Experiment gives GeSe2 (phase not stated) a formation enthalpy of -93.2 kJ/mol (298.15 K). Calculations on GeSe2 (P-3m1) with r²SCAN (remark: doubtful: it includes the strain energy of another functional's geometry) yield a formation enthalpy of -0.1 eV/atom. In the lab, PbMoO4 (I41/a) shows a formation enthalpy of -1051.9 kJ/mol (wulfenite, 298.15 K). Calculations on wulfenite (lead molybdate) with r²SCAN (remark: doubtful: it includes the strain energy of another functional's geometry) yield a formation enthalpy of -2.0 eV/atom. With SevenNet-l3i5 (machine-learned potential), we obtain for a sheet of NbWS3Se (C2/m) (1 layer) (remark: doubtful: it includes the strain energy of another functional's geometry) a formation enthalpy of -0.8 eV/atom. With GGA-PBE, we obtain for ordered Ga0.5Al0.5Sb0.25As0.75 (Fmm2) a formation enthalpy of -0.3 eV/atom. With SevenNet-l3i5+D3(BJ) (machine-learned potential), we obtain for PdCdO3 (Cc) a formation enthalpy of -0.4 eV/atom. With GGA-PBE, we obtain for ordered TiGe0.5Si1.5 (C2) a formation enthalpy of -0.5 eV/atom. With r²SCAN, we obtain for Pd2GaSb (Pmn21) (remark: doubtful: it includes the strain energy of another functional's geometry) a formation enthalpy of -0.5 eV/atom. Calculations on a freestanding sheet of ordered In0.5Ga0.5S0.5Se0.5 (R3m) (1-layer slab) with MACE-MPA-0 (machine-learned potential) (remark: doubtful: it includes the strain energy of another functional's geometry) yield a formation enthalpy of -0.5 eV/atom.